When HfTe2S in P21/m, #11 is calculated with HSE06+D3(BJ), the calculated band gap is 0.0 eV.
We ran DFT-LDA on SrCa3S4 in R-3m and found that its calculated band gap is 2.0 eV.
We ran SCAN on Ti2RuZn in P4/mmm (-1% uniaxial strain along [001]) and found that its calculated band gap is 0.0 eV.
We ran HSE06 hybrid DFT on Ruddlesden-Popper Zn2K3F7 (+2.4% isotropic strain within the (100) plane) and found that its calculated band gap is 6.5 eV.